Computed values

| compound | symmetry | case | method | remark | result |
|---|---|---|---|---|---|
| magnesium cadmium oxide (Mg2CdO3) | P-3m1 | (10-10) plane strained biaxially by -1.6% | PET-MAD-S 1.6 (machine-learned potential) | - | volume 10.3 Å³/atom |
| YTi2Rh3 intermetallic | P4/mmm | - | r2SCAN+SOC | - | volume 16.5 Å³/atom |
| AlPtS2 | R-3m | - | GGA-PBEsol | - | density of states within about 0.2 eV of the Fermi level 0.464 states/eV per atom; mean Fermi velocity 4.490 10⁵ m/s; shear modulus (Hill average) 33.37 GPa; Young's modulus (Hill average) 90.31 GPa; elastic constant C11 103.7 GPa; elastic constant C12 71.41 GPa |
| RhSn | P63/mmc | on the lattice of RhBi | WC | without LO-TO splitting | top optical phonon 172 cm-1 |